{"formula": "ligand exchange between [WO₂(HPO₄)(OH)(H₂O)₂]⁻ and H₃PO₄ yielding [WO₂(H₂PO₄)₂(OH)(H₂O)]⁻ and H₂O in aqueous solution", "case": "ligand, in any protonation state: phosphate", "xc": "ωB97M-V/C-PCM//B3LYP-D4 with no outer waters", "remark": "not checked against measurements, and ωB97M-V/SMD's mean absolute error on binding constants is 9.3 log units", "base-10 logarithm of the equilibrium constant at 25 °C": 9.2}
{"formula": "monoclinic HfO₂(001)/amorphous SiO₂ stack", "case": "interstitial H (charge -1; 1.5 Å into the amorphous SiO2 from the interface; nearest its centre are H at 0.0 Å, Si at 1.5 Å and O at 2.3 Å) in a stack", "xc": "PBEsol on HSE06 geometries", "remark": "atoms' shifts narrowly missed their lab check; one small model of the interface; atoms move off their sites", "defect-induced initial-state ΔEB(Si 2p) for one atom at a distance of 2.6 Å from the defect center [eV]": -0.15, "defect-induced initial-state ΔEB(O 1s) for one atom at a distance of 3.1 Å from the defect center [eV]": -0.64, "defect-induced initial-state ΔEB(O 1s) for one atom at a distance of 3.2 Å from the defect center [eV]": -0.21, "defect-induced initial-state ΔEB(Hf 4f) for one atom at a distance of 3.3 Å from the defect center [eV]": -0.23, "defect-induced initial-state ΔEB(O 1s) for one atom at a distance of 3.6 Å from the defect center [eV]": -0.17, "initial-state O 1s core-level shift (CLS) in binding energy due to the defect for a single atom at 3.7 Å from its centre (lower in value of 2 inequivalent sites there) [eV]": -1.07}
{"formula": "interstitial H in amorphous In-Hf oxide (In:Hf = 5:1)", "xc": "HSE06 (relaxed in HSE06)", "remark": "a learned potential made the glass; not checked against measurements", "σ over sites of the lowest single-hop barrier, proton hopping to another O, charge +1 [eV]": 0.27}
{"formula": "HfZrO4", "sg": "Pc", "case": "Si on Hf's site next to a vacancy of O, on the O site with 2 Hf + 2 Zr neighbours at a mean 2.19 Å, net spin 1 μB at charge +1 and 0 μB at charge 0, in a metastable form at charge 0", "xc": "HSE06", "remark": "one charge is never the lowest (negative U)", "transition level ε(0/1+) measured from the VBM [eV]": 4.21, "transition level ε(0/1+) measured down from the CBM [eV]": 1.41}
{"formula": "AlMe2(OiPr) adsorbed on fluorinated bixbyite Y2O3(111), with 3.1 bridging F per nm²", "case": "coverage 0.52 per nm², intact", "xc": "HSE06-D3//r²SCAN+rVV10", "remark": "not checked against measurements; counts from the monomer, though the vapour can be largely dimers", "binding energy to the surface (negative if bound) [eV]": -3.60}
{"formula": "amorphous HfO₂ with a surface OH density of 6.7 nm⁻²", "case": "Cl atom (bonded to Si; accepting an H bond from O) of intact adsorbed SiMeCl3, surface coverage 0.84 nm⁻²", "xc": "r²SCAN ΔSCF on r²SCAN+rVV10 geometries", "remark": "not checked against measurements; one small patch, and a learned potential made the glass; at best metastable, as a reacted form is lower; a bond of the surface opens", "core-level Cl 2p3/2 binding-energy shift (relative to Cl bonded to Si in gaseous SiMeCl3) [eV]": -1.95, "initial-state part of the Cl 2p3/2 shift (relative to Cl bonded to Si in gaseous SiMeCl3) [eV]": -0.70, "final-state (screening) part of the Cl 2p3/2 shift (relative to Cl bonded to Si in gaseous SiMeCl3) [eV]": -1.25}
{"formula": "amorphous In-Ga oxide (In:Ga = 1:2)", "case": "O atom (bonded to 2 In and 1 Ga at 1.85 to 2.35 Å), defect-free, quenched sample 8", "xc": "r²SCAN with semicore states", "remark": "such values missed their lab check; a learned potential made the glass", "¹⁷O quadrupolar coupling constant C_Q [MHz]": 5.52}
{"formula": "isolated slab with 8 metal-atom layers built from bulk ferroelectric Pca21 ZrO₂ in the (011) orientation", "case": "polar axis along c, under -1.5% biaxial strain, 1 OH⁻ adsorbed on the positive surface and 1 H⁺ on the negative surface per 37 Å² cell", "xc": "LDA on r²SCAN+rVV10 geometries", "remark": "not checked against measurements; the bare film is only metastable", "formation energy per pair of surface charges from the clean film and H₂O (negative when energetically favoured) [eV]": -3.701}
{"formula": "4H-silicon carbide", "case": "complex of Mg incorporated on the Si sublattice and Sc incorporated on the Si sublattice, 4H polytype, charge 0, spin 3/2, on the hexagonal site of Si and the quasi-cubic site of Si, about Cs symmetry, nucleus: Si with 4 C at 1.82 to 1.88 Å, 3.95 Å from the atom with the most spin, mean of 2 alike", "xc": "DD-PBE0 on HSE06 geometries", "remark": "the ground state is unsure; the isotropic part lacks core polarization", "isotropic HFCC of ²⁹Si [MHz]": 8.03, "silicon-29 dipolar hyperfine coupling constant (A∥ − A_iso)/2 [MHz]": -0.57}
{"formula": "α-quartz SiO2(10-10) with 7.6 vicinal silanols per nm²", "case": "surface O atom (bonded to Si; accepting an H bond from N, accepting an H bond from O; 0.4 Å below the adsorbate-free surface's top heavy atom) beside reacted SiMe3(NMe2) (turned into C5H16NSi (with H from the slab, with no bond to the surface)), coverage 0.76 per nm²", "xc": "PBEsol ΔSCF on r²SCAN+rVV10 geometries", "remark": "its lab check passed, but had no case like this; other products may be lower", "binding energy Eb of the oxygen 1s level with respect to the vacuum level of the surface without adsorbates (calibrated to one measured line) [eV]": 536.18, "O 1s core-level shift with respect to the substrate line [eV]": -1.89}
{"formula": "β-Si₃N₄(0001) (NH₂: 6.0 nm⁻², NH: 6.0 nm⁻²)", "case": "etch step (*N)2(*NH)SiF + HF(g) → (*N)2SiF2···*NH2 (HF adding across the Si-N back bond (to *NH); biaxially strained by -2%), in-plane cell area of 1.44 nm²", "xc": "transition-state theory on rev-vdW-DF2//r²SCAN+rVV10", "remark": "r2SCAN+rVV10 missed its lab check on barriers; a lower path may exist", "log10 of the rate constant in s⁻¹ for reaction from the adsorbed state at 25 °C": -13.1, "log10 of the rate constant in s⁻¹ for reaction from the adsorbed state at 250 °C": -2.0, "log10 of the rate constant in s⁻¹ for reaction from the adsorbed state at 600 °C": 3.8}
{"formula": "zinc-blende GaAs", "sg": "F-43m", "case": "S on As's site next to interstitial H, net spin 0 μB at charge +2 and 1 μB at charge +1, in a metastable form at charge +2", "xc": "HSE06", "remark": "one charge is never the lowest (negative U); the pair isn't bound at some charges; such values missed their lab check", "photoluminescence linewidth at 0 K for recombination of a conduction-band electron with the defect in charge state +2 [eV]": 0.15}
{"formula": "uncovered (0001) surface of the hexagonal phase of La₂O₃", "case": "ordered monolayer of the amine C10H6F17N (R-NH2 → RNH2*, R = 1H,1H,2H,2H-perfluorodecyl), coverage 2.49 molecules nm⁻², 1 per surface cell", "xc": "r²SCAN+rVV10 on rev-vdW-DF2 geometries", "remark": "not checked against measurements", "monolayer formation energy per molecule from the uncoated substrate and the vapor (negative values favorable) [eV]": -1.48}
{"formula": "the gas-phase ligand exchange CuCl + GeH4 → CuH + GeH3Cl", "xc": "r²SCAN-D4//ωB97X-D3(BJ)", "remark": "not checked against measurements; the saddle lies below the separated products", "ΔH‡ (298 K, singlet path, vs. separated reactants) [kJ/mol]": -36.7}
{"formula": "h-boron nitride", "case": "complex of Be incorporated on the B sublattice and the N vacancy, spin-1/2 center in the -1 charge state, approximate point group C2v, lattice fixed to experiment", "xc": "HSE06", "spin population summed over all B atoms [electrons]": 0.79, "spin population summed over all Be atoms [electrons]": 0.09, "spin population summed over all N atoms [electrons]": 0.12}
{"formula": "amorphous-phase In₂O₃", "case": "O atom (of a hydroxyl; neighbours In at 2.27 Å (which has 5 O), In at 2.30 Å (4 O), In at 2.31 Å (5 O); H at 0.985 Å; 0.99 Å from the defect) at an O vacancy holding two H (charge +2; as one H on metal and a hydroxyl; the missing O was bonded to 3 In; nearest metals In at 2.2 Å, In at 2.3 Å, In at 2.4 Å, In at 3.2 Å and In at 3.2 Å)", "xc": "HSE06 on r²SCAN geometries", "remark": "such values missed their lab check; a learned potential made the glass", "¹⁷O quadrupolar coupling constant C_Q [MHz]": -5.23, "asymmetry parameter η of the electric field gradient tensor": 0.30}
{"formula": "hydrogen-terminated germanium (111) with one hydrogen atom on each outermost germanium atom", "case": "Cl atom (in ClMoO2; bonded to Mo) of the adsorbed product of the step Ge-H* + MoO2Cl2 → Ge-MoO2Cl* + HCl, surface coverage 0.80 nm⁻²", "xc": "r²SCAN on r²SCAN+rVV10 geometries", "remark": "the product may have lower forms", "net Bader charge of the chlorine atom in the ground state [e]": -0.51}
{"formula": "substitutional Ta at a site 5.2 Å below the Mo(111) surface", "xc": "RPBE on rescaled rev-vdW-DF2 geometries", "remark": "the same calculation in rev-vdW-DF2 missed its lab check on pure metals", "E_f(Ta_Mo) with respect to solid Ta and Mo [eV]": -0.36}
{"formula": "MgO (magnesia)", "case": "Fe incorporated on the Mg sublattice, charge -1, spin 3/2, about D2h symmetry, nucleus: Mg with 6 O at 2.00 to 2.11 Å, 4.22 Å from the atom with the most spin, mean of 4 alike", "xc": "HSE06", "magnesium-25 quadrupole coupling constant eQV_zz/h [MHz]": -5.26, "ηQ": 0.03, "local spin population from Voronoi analysis [electrons]": 0.003, "s-projected spin magnetization within the atom's PAW sphere [electrons]": 0.001, "net p-electron spin within the atom's projector augmented-wave sphere [electrons]": 0.001}
{"formula": "Zn₂SnO₄ (P₄₁₂₂) with 3.12% H substitution for O (1.5×10²¹ cm⁻³)", "case": "supercell with periodic neutral dopants, first shell 3 Zn and 1 Sn, lattice vectors of the undoped host (r2SCAN), local symmetry 1, scalar-relativistic (no SOC)", "xc": "HSE06 on r²SCAN geometries", "remark": "not checked against measurements", "number of free electrons per dopant atom": 1, "calculated band gap Eg of the undoped host [eV]": 3.226}
{"formula": "SiHOCH(CH3)2 adsorbed on Si/Ti-terminated Ti5Si3(0001)", "xc": "rev-vdW-DF2", "remark": "the program warned about an electronic state", "minimum adsorbate–surface O–Ti distance [Å]": 2.03, "minimum adsorbate–surface Si–Ti distance [Å]": 2.46, "minimum adsorbate–surface H–Ti distance [Å]": 2.00, "internal C-C bond length of the adsorbate [Å]": 1.52, "C–O bond distance in the adsorbate [Å]": 1.46, "O–Si bond distance in the adsorbate [Å]": 1.78}
{"formula": "Ag(111) (clean surface)", "case": "Al atom (in C2H6Al; bonded to 2 C, and to 3 Ag of the surface) of the adsorbed product of the step AlMe3 → AlMe2* + Me*, surface coverage 0.87 nm⁻²", "xc": "r²SCAN on r²SCAN+rVV10 geometries", "remark": "the product may have lower forms", "net Bader charge of the aluminum atom in the ground state [e]": 1.93, "Al Bader charge (core-hole state, incl. hole charge) [e]": 1.33, "core-hole-induced increase in the adsorbate's Bader electron count (overestimates CT)": 1.29}
{"formula": "Si2N2O", "sg": "Cmc21", "case": "Al on Si's site next to Al on Si's site, in its lowest form at each charge", "xc": "HSEsol", "remark": "the supercell may bias an open shell's anisotropy; not checked against measurements", "slope of the defect formation energy versus biaxial strain in the (001) plane (tensile positive) for charge state 0 [meV/%]": -170, "slope of defect formation energy vs. axial tensile strain, uniaxial stress in the [100] direction, q = 0 [meV/%]": -99}
{"formula": "splitting of an adsorbed O₂ molecule into 2 O adatoms on Ir(100)", "xc": "optB88-vdW//rev-vdW-DF2", "remark": "not checked against measurements", "reaction energy for separately adsorbed reactants and products [eV]": -2.26}